Formula & Case & Theory & Remark & Atomic spin population (Voronoi partitioning) [electrons] \\
\hline
baddeleyite-type HfO$_{2}$ & substitutional Ir on the Hf site, charge -2, spin 1/2, about C1 symmetry, nucleus: Hf with 7 O at 2.04 to 2.30 Å, 3.59 Å from the atom with the most spin & DD-PBE0 on HSE06 geometries & this charge is never the stable one & 0.007 \\